Computed values

- Sc6Hf3C6Sb2 (P-31m): r2SCAN net magnetization 0.00 Bohr magnetons per atom
- ScWC2 (R-3m): r2SCAN net magnetization 0.00 Bohr magnetons per atom